Crystal & Symmetry & Functional & Remark & Mixing energy relative to Cs$_{2}$SnCl$_{2}$I$_{2}$ and Cs$_{2}$SnBr$_{2}$I$_{2}$ in the I4/mmm structure [meV/atom] \\
\hline
Cs$_{4}$Sn$_{2}$Br$_{3}$ClI$_{4}$ & C2/m & TM & doubtful: it includes the strain energy of another functional's geometry & 0.825 \\